Magnéli phase V4O7 / r²SCAN+U / ⟨ω_ph⟩: 386 cm^-1 / Debye temp. (from avg. phonon frequency): 740 K / widest gap in the phonon density of states: 30 cm^-1 / ZPE: 71.7 meV/atom / constant-volume specific heat (Cv, 298 K): 0.647 kJ/(kg K) [experiment: Debye temperature = 729 K]
Na2Ge3P3 in C2/m / r2SCAN meta-GGA / vibrational free energy at 50 K: 37 meV/atom / vibrational free energy at 100 K: 33 meV/atom / vibrational free energy at 200 K: 16 meV/atom / vibrational free energy at 298 K: -11 meV/atom / vibrational free energy at 600 K: -137 meV/atom / vibrational free energy at 1000 K: -362 meV/atom
TlErTe2 in R-3m / r²SCAN+rVV10 (remark: without LO-TO splitting) / highest Γ-point phonon frequency: 142 cm^-1
La2Ti2O5Se2 in C2/m, holes / r²SCAN + SOC (remark: The undoped crystal's own electrons and holes change the coefficient by 10 μV/K or more up to 10¹⁸ per cm³ at 900 K, and the second set's often at heavier doping and lower temperature too. Those values hang on the gap, and on giving electrons and holes the same relaxation time. r2SCAN usually makes a gap too narrow. HSE06 gives these bands a gap of 1.50 eV) / largest ratio of power factor to scattering time at room temperature: 4.4 ×10¹⁰ W/(m K² s) / largest ratio of power factor to scattering time at 600 K: 8.0 ×10¹⁰ W/(m K² s) / largest ratio of power factor to scattering time at 900 K: 15 ×10¹⁰ W/(m K² s)